First-principles data

According to r²SCAN, V<sub>2</sub>Zn<sub>5</sub>Fe (space group C222) (remark: doubtful: two programs disagree under PBEsol) has a mean atomic volume of 13.4 Å^3/atom.

According to r2SCAN+D3(BJ), sulfur (space group Cmme) (at a pressure of 8 GPa) has a frequency of the lowest Γ-point optical mode (negative values denote imaginary frequencies) of 119.0 cm-1.